Calculated properties

Within r2SCAN+rVV10 with independent particles and r2SCAN+rVV10's gap, where absorption reaches 1 per μm, RbAu (space group Cmcm) is found to have a threshold energy hν for an absorption coefficient of 1 per micron of 0.25 eV.